* BiTlPt2 (P-6m2, #187): HSE06 with spin-orbit coupling narrowing of HSE06's band gap by spin-orbit coupling 0.00 eV, band gap by HSE06 without spin-orbit coupling 0.00 eV
* Cu6TiWS8 (F-43m): HSE06 with spin-orbit coupling narrowing of HSE06's band gap by spin-orbit coupling 0.07 eV